[rev-vdW-DF2//r2SCAN+rVV10] pyrrole adsorbed on Si(111), with one H on each top Si atom, coverage 0.87 × 10¹⁴ cm⁻², molecular state (remark: not checked against measurements): adsorption energy, negative when adsorption is favourable = -0.32 eV
[optB88-vdW//rev-vdW-DF2] AlH3 adsorbed on Pt(111) (remark: the same calculation in rev-vdW-DF2 missed its lab check): surface binding energy of the adsorbate, E_b (negative if bound) = -3.29 eV, formation energy using bulk aluminum and the gas-phase H2 molecule as references = -2.08 eV
[r2SCAN+rVV10] RuCp2 adsorbed on bare Ni(111), coverage 1.20 per nm², intact (remark: this method missed its lab check; partly dissociated, with a bond stretched by over 18%; at best metastable, as a reacted form is lower in r2SCAN+rVV10): adsorption energy, negative when adsorption is favourable = -1.34 eV
[r2SCAN+rVV10] N2H4 precursor or reactant on an unpassivated β-Si3N4(0001) surface, coverage 0.67 × 10¹⁴ cm⁻², molecular state (remark: not checked against measurements; the surface is metastable, as it has a lower form): adsorption energy, negative when adsorption is favourable = -3.06 eV
[RPBE-D3//r2SCAN+rVV10] aniline adsorbed on GaAs(100)-(2×2), ending in As dimers with one H each, coverage 0.78 per nm², intact (remark: not checked against measurements): adsorption energy, negative when adsorption is favourable = -0.55 eV
[r2SCAN+rVV10] Si2H6 on a Ge(100)-(2×1) slab whose dimers each hold one OH and one H, with all OH on the same side of the row, coverage 0.78 × 10¹⁴ cm⁻², molecular state (remark: not checked against measurements; at best metastable, as a reacted form is lower in r2SCAN+rVV10): adsorption energy, negative when adsorption is favourable = -0.47 eV
[RPBE//rev-vdW-DF2] HCOOH adsorbed on Mo(110) precovered with 1.7 C6H6 per nm², 1.75 nm² cell (remark: the same calculation in rev-vdW-DF2 missed its lab check on clean surfaces): surface binding energy of the adsorbate, E_b (negative if bound) = -0.55 eV
[rev-vdW-DF2] chd adsorbed on Ir(111) precovered with 6.8 Cl per nm², 1.03 nm² cell, chd: 1,3-cyclohexadiene (remark: this method missed its lab check on clean surfaces): surface binding energy of the adsorbate, E_b (negative if bound) = -1.35 eV, change in adsorbate binding energy from the clean surface (positive = weakened, negative = strengthened) = 1.17 eV